Relaxed structures from a DFT study of P on Cl's site in free-standing monolayer ZrNCl (β)

They can include metastable forms and reference structures, such as a clean host or a free molecule. Learned potentials proposed many of the starting structures, and made any amorphous part.

A slab (Cl53N54PZr54, charge +2), relaxed in r2SCAN+rVV10:
162
Lattice="16.2167 9.3627 0 -16.2167 9.3627 0 0 0 22" pbc="T T F"
Cl -0.042 2.104 7.832
Cl 3.607 2.082 7.832
Cl 7.227 8.326 7.846
Cl -5.42 11.429 7.849
Cl -1.795 11.425 7.846
Cl 1.807 11.442 7.85
Cl 5.41 11.464 7.849
Cl -7.203 14.561 7.85
Cl 1.802 17.681 7.831
Cl -3.559 2.075 7.893
Cl 1.801 5.123 7.914
Cl -9.041 5.243 7.871
Cl -5.408 5.203 7.862
Cl -1.774 5.165 7.894
Cl 5.397 5.174 7.868
Cl -7.259 8.329 7.871
Cl -3.607 8.299 7.858
Cl 0.006 8.27 7.871
Cl 3.604 8.308 7.851
Cl 10.86 8.343 7.871
Cl -10.929 8.391 7.944
Cl 14.483 8.362 7.913
Cl -9.053 11.428 7.885
Cl 9.028 11.458 7.858
Cl -3.591 14.571 7.851
Cl 0.02 14.586 7.868
Cl 3.595 14.611 7.885
Zr 1.769 1.058 9.444
Zr -7.217 4.172 9.648
Zr -3.62 4.171 9.649
Zr -5.42 7.285 9.648
Zr 5.426 7.298 9.631
Zr 9.022 7.287 9.638
Zr -7.225 10.401 9.65
Zr -3.611 10.385 9.633
Zr 0.002 10.39 9.638
Zr 3.613 10.403 9.631
Zr 7.219 10.418 9.632
Zr -8.992 13.524 9.644
Zr -5.401 13.516 9.631
Zr -1.805 13.499 9.631
Zr 1.81 13.509 9.644
Zr 5.398 13.541 9.65
Zr -1.778 1.034 9.714
Zr 0.017 4.142 9.714
Zr 3.637 4.173 9.674
Zr -12.644 7.317 9.726
Zr -9.032 7.295 9.676
Zr -1.801 7.267 9.66
Zr 1.809 7.279 9.662
Zr -10.857 10.412 9.726
Zr 10.825 10.41 9.66
Zr -3.598 16.64 9.662
Zr 0.006 16.61 9.674
N -5.407 3.125 10.116
N -3.609 6.241 10.116
N 7.22 6.241 10.098
N -10.85 6.273 10.142
N -7.228 6.254 10.118
N 3.618 6.254 10.107
N -1.801 9.343 10.103
N -9.055 9.381 10.141
N -5.422 9.357 10.102
N 1.809 9.357 10.101
N 5.42 9.375 10.089
N 9.027 9.372 10.103
N -10.805 12.468 10.139
N -7.206 12.478 10.102
N -3.607 12.465 10.089
N 0.007 12.474 10.098
N 3.609 12.485 10.102
N 7.204 12.501 10.102
N -5.397 15.601 10.101
N -1.805 15.586 10.108
N 1.818 15.608 10.14
N 1.829 3.02 10.207
N -1.792 3.115 10.155
N 0.01 6.196 10.152
N -16.117 9.389 10.207
N 12.658 9.377 10.152
N -12.814 9.479 10.284
N -7.209 4.168 11.818
N -3.621 4.171 11.82
N 3.697 4.237 11.834
N -9.019 7.288 11.841
N -5.412 7.28 11.818
N -1.8 7.272 11.83
N 1.807 7.289 11.826
N 5.436 7.311 11.801
N 9.021 7.289 11.807
N -7.216 10.398 11.816
N -3.609 10.384 11.802
N -0.001 10.39 11.806
N 3.613 10.403 11.801
N 7.221 10.417 11.802
N 10.821 10.406 11.831
N -8.989 13.531 11.815
N -5.401 13.516 11.801
N -1.811 13.483 11.801
N 1.806 13.504 11.815
N 5.406 13.534 11.817
N -0.019 16.527 11.834
N -3.607 16.637 11.826
N -1.785 1.044 11.921
N 0.005 4.145 11.921
N -12.614 7.332 11.88
N -10.854 10.379 11.88
Zr -1.865 3.157 12.268
Zr 1.905 3.338 12.347
Zr -7.211 6.244 12.286
Zr -3.619 6.257 12.286
Zr -0.003 6.278 12.318
Zr 3.653 6.316 12.285
Zr 7.229 6.256 12.27
Zr 12.58 9.347 12.319
Zr -9.003 9.362 12.303
Zr -5.411 9.36 12.273
Zr -1.807 9.362 12.273
Zr 1.81 9.373 12.27
Zr 5.425 9.386 12.263
Zr 9.008 9.367 12.273
Zr -10.755 12.508 12.311
Zr -7.19 12.481 12.273
Zr -3.614 12.456 12.264
Zr -0.002 12.458 12.27
Zr 3.614 12.47 12.274
Zr 7.207 12.49 12.273
Zr 10.79 12.489 12.286
Zr -1.841 15.525 12.285
Zr 1.808 15.544 12.311
Zr -5.41 15.592 12.27
Zr 5.409 15.6 12.303
Zr -0.137 18.528 12.347
Zr -12.609 9.36 12.413
N 1.487 1.223 12.562
P 0.678 1.689 13.942
Cl -3.58 2.091 14.098
Cl -9.01 5.201 14.078
Cl -5.407 5.202 14.074
Cl -1.8 5.176 14.097
Cl 5.452 5.245 14.08
Cl 1.853 5.293 14.12
Cl -10.815 8.325 14.12
Cl -7.207 8.323 14.078
Cl -3.607 8.319 14.069
Cl 0.001 8.333 14.078
Cl 7.222 8.337 14.059
Cl 10.803 8.317 14.079
Cl 3.629 8.351 14.067
Cl -5.403 11.435 14.062
Cl -1.807 11.423 14.06
Cl 1.807 11.431 14.062
Cl 5.414 11.446 14.062
Cl 9.011 11.448 14.069
Cl -8.98 11.452 14.078
Cl -3.616 14.528 14.068
Cl -0.014 14.502 14.08
Cl 3.611 14.535 14.078
Cl -7.194 14.566 14.062
Cl -1.855 17.594 14.12
Cl -12.452 11.522 14.168
Cl 1.815 17.508 14.169

A slab (Cl53N54PZr54, charge +2, net moment 2 μB), relaxed in r2SCAN+rVV10:
162
Lattice="16.2167 9.3627 0 -16.2167 9.3627 0 0 0 22" pbc="T T F"
Cl -0.046 2.107 7.8
Cl -3.612 8.303 7.846
Cl 3.602 8.304 7.84
Cl 7.221 8.324 7.835
Cl -12.599 11.443 7.811
Cl -5.423 11.433 7.841
Cl -1.796 11.429 7.835
Cl 1.807 11.442 7.841
Cl 5.405 11.464 7.841
Cl 9.021 11.46 7.846
Cl -7.204 14.561 7.84
Cl -3.589 14.575 7.839
Cl 1.809 17.673 7.811
Cl -3.568 2.08 7.871
Cl 1.801 5.118 7.895
Cl -9.047 5.247 7.866
Cl -5.415 5.207 7.851
Cl -1.782 5.171 7.872
Cl 5.396 5.171 7.856
Cl -7.266 8.333 7.866
Cl 0.005 8.275 7.854
Cl 10.854 8.342 7.853
Cl -10.934 8.393 7.946
Cl 14.487 8.366 7.894
Cl -9.058 11.428 7.882
Cl 0.023 14.588 7.856
Cl 3.593 14.614 7.882
Zr 1.779 1.054 9.401
Zr -7.22 4.175 9.638
Zr -3.621 4.171 9.635
Zr -5.423 7.286 9.638
Zr -1.805 7.27 9.641
Zr 1.806 7.278 9.644
Zr 5.422 7.294 9.619
Zr 9.02 7.288 9.625
Zr -7.228 10.404 9.643
Zr -3.612 10.389 9.622
Zr 0.001 10.39 9.625
Zr 3.61 10.402 9.622
Zr 7.214 10.418 9.622
Zr 10.819 10.412 9.64
Zr -8.995 13.524 9.635
Zr -5.401 13.519 9.621
Zr -1.803 13.504 9.619
Zr 1.809 13.512 9.636
Zr 5.395 13.541 9.643
Zr -3.598 16.643 9.643
Zr -1.788 1.044 9.683
Zr 0.005 4.146 9.684
Zr 3.631 4.167 9.658
Zr -12.646 7.321 9.729
Zr -9.036 7.297 9.673
Zr -10.862 10.412 9.729
Zr 0.009 16.619 9.658
N -5.408 3.129 10.101
N -1.796 3.117 10.131
N -3.612 6.24 10.101
N 0.004 6.202 10.124
N 3.615 6.244 10.092
N 7.217 6.241 10.086
N -10.853 6.273 10.139
N -7.231 6.256 10.11
N -1.803 9.345 10.088
N -9.058 9.383 10.139
N -5.423 9.36 10.092
N 1.806 9.352 10.089
N 5.416 9.372 10.078
N 9.023 9.373 10.088
N 12.65 9.379 10.123
N -10.812 12.472 10.132
N -7.207 12.482 10.094
N -3.606 12.47 10.078
N 0.005 12.475 10.086
N 3.606 12.484 10.094
N 7.201 12.5 10.092
N -5.394 15.606 10.088
N -1.798 15.594 10.092
N 1.812 15.611 10.132
N 1.82 3.004 10.184
N -16.107 9.406 10.184
N -12.822 9.483 10.287
N -7.21 4.168 11.808
N -3.612 4.166 11.807
N 3.654 4.214 11.816
N 7.223 4.169 11.806
N -9.022 7.289 11.838
N -5.412 7.281 11.808
N -1.802 7.272 11.812
N 1.804 7.279 11.81
N 5.426 7.303 11.788
N 9.02 7.29 11.793
N -7.215 10.401 11.809
N -3.608 10.389 11.791
N -0.001 10.39 11.793
N 3.608 10.399 11.792
N 7.217 10.414 11.791
N 10.82 10.408 11.811
N -5.4 13.522 11.791
N -1.809 13.496 11.787
N 1.802 13.507 11.807
N 5.404 13.531 11.809
N -3.6 16.645 11.809
N -0.02 16.576 11.816
N -1.782 1.043 11.879
N 0.007 4.142 11.879
N -12.621 7.327 11.88
N -10.854 10.388 11.88
Zr 5.453 3.147 12.303
Zr -1.853 3.15 12.26
Zr 1.865 3.299 12.3
Zr -7.212 6.245 12.278
Zr -3.618 6.254 12.27
Zr -0.007 6.27 12.29
Zr 3.641 6.299 12.265
Zr 7.226 6.257 12.256
Zr -9.003 9.366 12.298
Zr -5.41 9.362 12.263
Zr -1.807 9.361 12.258
Zr 1.806 9.368 12.258
Zr 5.42 9.379 12.251
Zr 9.007 9.368 12.257
Zr 12.584 9.354 12.29
Zr -7.191 12.485 12.264
Zr -3.611 12.463 12.251
Zr -0.004 12.46 12.257
Zr 3.61 12.469 12.265
Zr 7.206 12.488 12.263
Zr 10.793 12.49 12.27
Zr -1.833 15.544 12.265
Zr -5.407 15.598 12.257
Zr 1.802 15.551 12.304
Zr 5.406 15.598 12.299
Zr -0.123 18.584 12.298
Zr -12.608 9.359 12.437
N 1.585 1.166 12.668
Cl 9.022 5.209 14.049
Cl 7.219 8.333 14.044
Cl -5.398 11.441 14.049
Cl -1.806 11.428 14.044
Cl 1.802 11.428 14.049
Cl 5.412 11.438 14.05
Cl -3.571 2.086 14.076
Cl -5.401 5.199 14.06
Cl -1.792 5.171 14.076
Cl 1.824 5.244 14.096
Cl 5.437 5.248 14.059
Cl -10.811 8.324 14.124
Cl -7.203 8.325 14.069
Cl -3.602 8.318 14.054
Cl 0 8.323 14.059
Cl 3.618 8.336 14.052
Cl 10.811 8.322 14.059
Cl 9.014 11.445 14.054
Cl -8.972 11.459 14.069
Cl -3.609 14.545 14.051
Cl -0.024 14.514 14.059
Cl 3.61 14.524 14.069
Cl 7.207 14.559 14.069
Cl -1.826 17.643 14.095
P 0.938 1.539 14.194
Cl -12.396 11.565 14.2
Cl 1.809 17.436 14.199

A slab (Cl53N54PZr54), relaxed in r2SCAN+rVV10:
162
Lattice="16.2167 9.3627 0 -16.2167 9.3627 0 0 0 22" pbc="T T F"
Cl 0.013 2.073 7.846
Cl -3.616 8.309 7.846
Cl 0.001 8.336 7.83
Cl 3.611 8.334 7.831
Cl 7.207 8.324 7.834
Cl 10.801 8.315 7.83
Cl -5.426 11.422 7.845
Cl -1.804 11.443 7.834
Cl 1.813 11.466 7.839
Cl 5.414 11.471 7.845
Cl 9.015 11.461 7.846
Cl -7.221 14.543 7.839
Cl -3.61 14.552 7.831
Cl -3.587 2.081 7.858
Cl -9.026 5.236 7.871
Cl -5.406 5.202 7.864
Cl -1.794 5.187 7.858
Cl 1.813 5.179 7.862
Cl 5.4 5.176 7.855
Cl -7.246 8.32 7.871
Cl -14.408 8.36 7.894
Cl -10.901 8.374 7.942
Cl -12.642 11.418 7.894
Cl -9.047 11.42 7.883
Cl 0.02 14.582 7.855
Cl 3.605 14.609 7.883
Cl -1.776 17.687 7.862
Zr -1.805 7.289 9.644
Zr 1.811 7.305 9.638
Zr 5.414 7.293 9.637
Zr 9.003 7.278 9.637
Zr -3.616 10.393 9.643
Zr 0.001 10.411 9.637
Zr 3.613 10.42 9.639
Zr 7.21 10.419 9.642
Zr 10.803 10.402 9.643
Zr -5.416 13.508 9.639
Zr -1.807 13.511 9.637
Zr -3.619 16.626 9.638
Zr 1.746 1.072 9.66
Zr -3.582 4.149 9.678
Zr -7.198 4.17 9.666
Zr 0.009 4.185 9.658
Zr 3.623 4.171 9.676
Zr -12.642 7.326 9.745
Zr -9.026 7.292 9.693
Zr -5.408 7.27 9.666
Zr -10.864 10.406 9.745
Zr -7.228 10.389 9.667
Zr 14.399 10.384 9.657
Zr -9.01 13.511 9.658
Zr 1.813 13.531 9.658
Zr 5.407 13.549 9.667
Zr 0.001 16.624 9.676
N -5.39 3.123 10.114
N -1.757 3.095 10.122
N -7.217 6.247 10.127
N -3.598 6.228 10.114
N 7.205 6.234 10.096
N -10.833 6.267 10.148
N 0.005 6.277 10.087
N 3.612 6.263 10.092
N -5.417 9.348 10.109
N 12.585 9.34 10.087
N -9.042 9.369 10.148
N -1.805 9.368 10.093
N 1.809 9.385 10.088
N 5.413 9.378 10.091
N 9.003 9.363 10.093
N -10.811 12.471 10.138
N -7.214 12.468 10.107
N -3.613 12.47 10.091
N 0.005 12.489 10.096
N 3.614 12.498 10.107
N 7.215 12.501 10.109
N -5.422 15.588 10.088
N -1.816 15.587 10.092
N 1.813 15.611 10.138
N 1.807 3.103 10.153
N -16.199 9.368 10.153
N -12.756 9.446 10.284
N -3.563 4.138 11.834
N -7.188 4.159 11.831
N -0.002 4.246 11.803
N 3.667 4.226 11.831
N -5.394 7.266 11.831
N -1.809 7.294 11.816
N 1.815 7.312 11.804
N 5.425 7.307 11.804
N 9.007 7.283 11.805
N -7.208 10.391 11.83
N -3.612 10.392 11.811
N -0.002 10.404 11.805
N 3.613 10.412 11.808
N 7.213 10.416 11.81
N 10.798 10.403 11.815
N 14.34 10.362 11.803
N -8.996 13.527 11.826
N -5.409 13.512 11.808
N -1.813 13.495 11.804
N 1.806 13.511 11.826
N 5.416 13.53 11.83
N -3.623 16.619 11.804
N -0.024 16.558 11.831
N -12.612 7.304 11.887
N -9.007 7.281 11.857
N -10.83 10.392 11.887
N 1.643 1.132 12.321
Zr -5.379 3.118 12.28
Zr -1.721 3.074 12.286
Zr 5.423 3.137 12.32
Zr 1.801 3.296 12.311
Zr -10.813 6.245 12.311
Zr -7.199 6.237 12.293
Zr -3.588 6.22 12.281
Zr 7.214 6.247 12.267
Zr 0 6.297 12.266
Zr 3.63 6.288 12.27
Zr -5.405 9.349 12.278
Zr 12.565 9.335 12.266
Zr 16.064 9.276 12.311
Zr -9.013 9.363 12.311
Zr -1.806 9.369 12.266
Zr 1.808 9.381 12.261
Zr 5.415 9.38 12.264
Zr 9.002 9.363 12.266
Zr -7.203 12.475 12.279
Zr -3.613 12.467 12.264
Zr -0.001 12.476 12.267
Zr 3.613 12.484 12.279
Zr 7.22 12.49 12.278
Zr -5.418 15.59 12.261
Zr -1.829 15.558 12.27
Zr 1.797 15.581 12.32
Zr -12.645 9.381 12.448
P 0.628 1.718 13.888
Cl -5.381 5.188 14.087
Cl -1.757 5.178 14.088
Cl 9.02 5.206 14.074
Cl 1.818 5.286 14.093
Cl 5.441 5.253 14.092
Cl -10.796 8.314 14.141
Cl -7.19 8.316 14.097
Cl -3.593 8.316 14.079
Cl 0.002 8.346 14.073
Cl 3.618 8.348 14.071
Cl 7.215 8.334 14.069
Cl 10.793 8.309 14.073
Cl -5.396 11.436 14.077
Cl -1.808 11.431 14.069
Cl 1.803 11.433 14.074
Cl 5.417 11.439 14.077
Cl 9.021 11.437 14.079
Cl 12.656 11.416 14.088
Cl -8.959 11.454 14.098
Cl -3.619 14.539 14.071
Cl -0.027 14.508 14.092
Cl 3.619 14.515 14.098
Cl 7.222 14.553 14.097
Cl -1.867 17.629 14.093
Cl -12.413 11.513 14.17
Cl 1.842 17.477 14.17

A slab (Cl53N54PZr54, charge +1, net moment 1 μB), relaxed in r2SCAN+rVV10:
162
Lattice="16.2167 9.3627 0 -16.2167 9.3627 0 0 0 22" pbc="T T F"
Cl -0.021 2.093 7.824
Cl -14.409 8.337 7.847
Cl -3.612 8.304 7.848
Cl 0.004 8.3 7.847
Cl 3.608 8.319 7.837
Cl 7.219 8.325 7.836
Cl 10.833 8.33 7.847
Cl -12.623 11.431 7.847
Cl -5.422 11.427 7.843
Cl -1.799 11.432 7.836
Cl 1.81 11.451 7.84
Cl 5.412 11.466 7.843
Cl 9.021 11.46 7.848
Cl -7.21 14.554 7.84
Cl -3.599 14.562 7.837
Cl -3.575 2.078 7.869
Cl -9.035 5.24 7.867
Cl -5.409 5.203 7.857
Cl -1.785 5.178 7.869
Cl 1.808 5.151 7.882
Cl 5.4 5.175 7.856
Cl -7.254 8.325 7.867
Cl -10.917 8.383 7.94
Cl -9.05 11.424 7.879
Cl 0.02 14.582 7.856
Cl 3.6 14.609 7.88
Cl -1.755 17.706 7.882
Zr 1.757 1.066 9.52
Zr -1.802 7.275 9.646
Zr 1.81 7.289 9.645
Zr 5.42 7.294 9.629
Zr 9.014 7.283 9.633
Zr -3.613 10.388 9.632
Zr 0.002 10.398 9.633
Zr 3.613 10.41 9.63
Zr 7.215 10.418 9.632
Zr 10.817 10.407 9.646
Zr -9.001 13.518 9.646
Zr -5.407 13.513 9.63
Zr -1.805 13.505 9.629
Zr 1.811 13.52 9.646
Zr -3.605 16.635 9.645
Zr -7.21 4.172 9.651
Zr -3.603 4.161 9.652
Zr 0.015 4.159 9.683
Zr 3.629 4.169 9.668
Zr -12.646 7.325 9.733
Zr -9.032 7.295 9.68
Zr -5.416 7.279 9.651
Zr -10.865 10.41 9.733
Zr -7.229 10.397 9.653
Zr 14.423 10.391 9.683
Zr 5.4 13.545 9.653
Zr 0.006 16.619 9.668
N -5.4 3.126 10.109
N -1.781 3.109 10.131
N -3.606 6.234 10.109
N 0.007 6.232 10.114
N 7.214 6.238 10.092
N -10.844 6.271 10.14
N -7.224 6.252 10.117
N 3.616 6.256 10.095
N -9.051 9.377 10.14
N -5.42 9.354 10.1
N -1.803 9.353 10.093
N 1.809 9.368 10.09
N 5.417 9.375 10.085
N 9.017 9.369 10.093
N 12.626 9.361 10.114
N -10.808 12.469 10.132
N -7.209 12.474 10.099
N -3.609 12.467 10.085
N 0.006 12.48 10.092
N 3.611 12.49 10.099
N 7.208 12.501 10.1
N -5.406 15.596 10.09
N -1.808 15.587 10.095
N 1.816 15.609 10.132
N 1.822 3.057 10.168
N -16.152 9.377 10.167
N -12.794 9.467 10.279
N -7.2 4.164 11.819
N -3.591 4.154 11.82
N 3.678 4.226 11.826
N -9.016 7.286 11.844
N -5.404 7.274 11.819
N -1.803 7.279 11.817
N 1.81 7.295 11.809
N 5.43 7.307 11.797
N 9.016 7.287 11.8
N -7.213 10.395 11.817
N -3.61 10.388 11.801
N -0.001 10.395 11.8
N 3.612 10.405 11.799
N 7.218 10.416 11.801
N 10.814 10.406 11.817
N -8.993 13.529 11.815
N -5.403 13.515 11.799
N -1.811 13.491 11.797
N 1.805 13.507 11.815
N 5.41 13.533 11.817
N -0.019 16.548 11.826
N -3.611 16.632 11.809
N 0.004 4.181 11.856
N -12.616 7.323 11.878
N -10.848 10.385 11.878
N 14.4 10.39 11.856
Zr -5.407 3.122 12.276
Zr -1.811 3.126 12.267
Zr 1.859 3.305 12.328
Zr -10.814 6.243 12.301
Zr -7.208 6.242 12.284
Zr -3.605 6.242 12.276
Zr 0 6.278 12.285
Zr 3.641 6.298 12.271
Zr 7.223 6.252 12.263
Zr 12.582 9.345 12.285
Zr -9.012 9.364 12.301
Zr -5.41 9.356 12.269
Zr -1.805 9.363 12.263
Zr 1.809 9.374 12.26
Zr 5.42 9.381 12.258
Zr 9.007 9.366 12.263
Zr -10.775 12.502 12.311
Zr -7.196 12.479 12.27
Zr -3.612 12.462 12.258
Zr -0.001 12.466 12.263
Zr 3.613 12.476 12.27
Zr 7.211 12.491 12.269
Zr -1.832 15.544 12.271
Zr -5.411 15.593 12.26
Zr 1.804 15.564 12.311
Zr -0.131 18.584 12.328
Zr -12.639 9.378 12.432
N 1.578 1.169 12.454
P 0.718 1.666 13.945
Cl -3.57 2.075 14.085
Cl -5.394 5.195 14.073
Cl -1.78 5.175 14.085
Cl 5.447 5.25 14.078
Cl 1.835 5.282 14.101
Cl -10.812 8.323 14.124
Cl -7.2 8.32 14.081
Cl -3.6 8.316 14.067
Cl 0.001 8.333 14.068
Cl 3.622 8.346 14.063
Cl 7.22 8.335 14.058
Cl 10.803 8.316 14.068
Cl -5.399 11.436 14.063
Cl -1.807 11.426 14.058
Cl 1.805 11.429 14.061
Cl 5.416 11.441 14.063
Cl 9.017 11.443 14.067
Cl -8.967 11.454 14.081
Cl -3.615 14.536 14.063
Cl -0.021 14.505 14.079
Cl 3.616 14.523 14.081
Cl -7.194 14.569 14.061
Cl 7.213 14.559 14.081
Cl -1.855 17.616 14.1
Cl -12.411 11.526 14.176
Cl 1.831 17.469 14.176

A slab (Cl53N54PZr54, charge +2, net moment 2 μB), relaxed in HSE06:
162
Lattice="16.2183 9.3637 0 -16.2183 9.3637 0 0 0 22" pbc="T T F"
Cl -0.044 2.106 7.808
Cl 3.601 8.304 7.849
Cl 7.222 8.325 7.844
Cl -12.604 11.442 7.816
Cl -5.423 11.438 7.85
Cl -1.797 11.432 7.844
Cl 5.404 11.463 7.85
Cl -3.589 14.578 7.849
Cl 1.81 17.679 7.815
Cl -3.57 2.08 7.877
Cl 1.8 5.114 7.904
Cl -9.048 5.245 7.872
Cl -5.418 5.209 7.856
Cl -1.785 5.173 7.877
Cl 5.395 5.17 7.866
Cl -7.265 8.335 7.872
Cl -3.613 8.307 7.852
Cl 0.005 8.275 7.863
Cl 10.856 8.343 7.863
Cl 14.491 8.369 7.904
Cl -9.057 11.432 7.889
Cl 1.805 11.442 7.85
Cl 9.02 11.46 7.852
Cl -7.204 14.564 7.85
Cl 0.022 14.591 7.866
Cl 3.592 14.613 7.889
Cl -10.935 8.395 7.953
Zr 1.784 1.051 9.406
Zr -7.224 4.175 9.64
Zr -3.627 4.175 9.634
Zr -5.425 7.29 9.64
Zr -1.806 7.271 9.645
Zr 5.421 7.294 9.626
Zr 9.021 7.29 9.631
Zr -7.227 10.407 9.647
Zr -3.613 10.392 9.626
Zr 0 10.391 9.631
Zr 3.608 10.402 9.628
Zr 7.214 10.418 9.626
Zr 10.82 10.414 9.645
Zr -8.996 13.526 9.642
Zr -5.402 13.523 9.628
Zr -1.804 13.507 9.626
Zr 1.808 13.513 9.642
Zr 5.394 13.541 9.647
Zr -1.787 1.047 9.687
Zr 0.002 4.145 9.687
Zr 3.63 4.166 9.665
Zr -12.647 7.318 9.731
Zr -9.035 7.297 9.676
Zr 1.805 7.277 9.65
Zr -10.859 10.415 9.731
Zr -3.597 16.647 9.65
Zr 0.009 16.622 9.665
N -5.413 3.129 10.095
N -1.802 3.121 10.124
N -3.614 6.244 10.095
N 0.003 6.198 10.122
N 3.614 6.243 10.092
N 7.218 6.243 10.085
N -10.852 6.272 10.134
N -7.232 6.256 10.105
N -1.804 9.347 10.086
N -9.055 9.383 10.134
N -5.423 9.363 10.089
N 1.805 9.351 10.088
N 5.415 9.372 10.077
N 9.024 9.374 10.086
N 12.654 9.383 10.122
N -10.815 12.473 10.13
N -7.208 12.485 10.092
N -3.607 12.473 10.077
N 0.004 12.476 10.085
N 3.604 12.485 10.092
N 7.201 12.5 10.088
N -5.394 15.61 10.088
N -1.797 15.598 10.092
N 1.811 15.614 10.13
N 1.818 3.002 10.179
N -16.108 9.409 10.179
N -12.817 9.481 10.278
N -7.213 4.168 11.793
N -3.62 4.171 11.79
N 3.647 4.21 11.807
N 7.221 4.17 11.796
N -9.022 7.29 11.823
N -5.414 7.284 11.793
N -1.803 7.272 11.799
N 1.802 7.278 11.799
N 5.424 7.302 11.777
N 9.02 7.291 11.782
N 12.618 7.286 11.799
N -7.214 10.404 11.796
N -3.608 10.392 11.779
N -0.002 10.391 11.782
N 3.607 10.4 11.781
N 7.216 10.414 11.779
N 10.822 10.41 11.799
N -5.401 13.525 11.781
N -1.81 13.5 11.777
N 1.801 13.51 11.796
N 5.404 13.531 11.796
N -0.02 16.586 11.807
N -1.777 1.05 11.869
N 0.004 4.135 11.869
N -12.619 7.324 11.866
N -10.851 10.388 11.866
Zr -1.865 3.157 12.234
Zr -3.622 6.259 12.248
Zr 3.639 6.297 12.247
Zr 7.226 6.258 12.238
Zr -5.41 9.365 12.242
Zr -1.808 9.363 12.238
Zr 1.805 9.368 12.239
Zr 5.418 9.379 12.232
Zr 9.008 9.369 12.238
Zr -7.192 12.488 12.246
Zr -3.611 12.467 12.232
Zr -0.005 12.462 12.238
Zr 3.609 12.47 12.246
Zr 7.205 12.488 12.242
Zr 10.789 12.492 12.248
Zr -1.832 15.549 12.247
Zr -5.408 15.602 12.239
Zr 5.451 3.148 12.286
Zr 1.86 3.291 12.283
Zr -7.214 6.246 12.256
Zr -0.009 6.268 12.27
Zr -9.001 9.366 12.277
Zr 12.588 9.359 12.27
Zr 1.801 15.553 12.286
Zr 5.409 15.597 12.277
Zr -0.118 18.592 12.282
Zr -12.596 9.353 12.416
N 1.61 1.151 12.646
Cl -5.404 5.201 14.035
Cl 5.436 5.246 14.037
Cl 9.023 5.211 14.027
Cl -7.204 8.326 14.045
Cl -3.604 8.318 14.03
Cl -0.003 8.32 14.036
Cl 3.616 8.334 14.029
Cl 7.219 8.335 14.022
Cl 10.813 8.327 14.036
Cl -5.399 11.443 14.027
Cl -1.807 11.43 14.022
Cl 1.8 11.429 14.027
Cl 5.411 11.439 14.027
Cl 9.014 11.447 14.03
Cl -8.972 11.459 14.045
Cl -0.023 14.518 14.037
Cl 3.61 14.525 14.045
Cl -3.608 14.55 14.029
Cl 7.207 14.561 14.045
Cl -3.571 2.092 14.051
Cl -1.795 5.167 14.052
Cl 1.818 5.235 14.075
Cl -10.81 8.322 14.101
Cl -1.822 17.656 14.074
P 1.012 1.496 14.192
Cl -12.388 11.563 14.183
Cl 1.813 17.432 14.183
